Calculated properties

HSE06 hybrid DFT gives C on the N site (site 3 of 5) in HfZrTi3N5 in R3m, rhombohedral (5% C doping) a density of states within about 0.4 eV of the Fermi level of 0.289 states/eV per atom. BEEF-vdW gives the (110) surface of InMnI3 in C2/m (8.5 Å film) (remark: not the ground state) an ionization potential of 5.96 eV. HSE06 hybrid DFT predicts that Sc3Cu3SiGe2 in P-62m, hexagonal (remark: doubtful: it includes the strain energy of another functional's geometry) has a formation energy of -0.74 eV/atom. DFT (PBEsol) gives Ni substituting for Zn in zinc-blende ZnSe in F-43m (25% Ni) (remark: doubtful: the moment doesn't fit the electron count, so bands are partly filled on this k-mesh) a net spin moment of the cell of 1.76 μB and a largest spin moment on one atom of 1.043 μB.